Ba₅Ge₃ (P4/ncc), neutral germanium self-interstitial, calculated in a cell of 32 atoms | SCAN | density of states within about 0.4 eV of the Fermi energy: 0.536 states/eV per atom